Simulation summary

When As2Ga3N in I-4m2 (+1.5% biaxial strain in the (001) plane) is calculated with LAK, the computed energy band gap is 0.29 eV.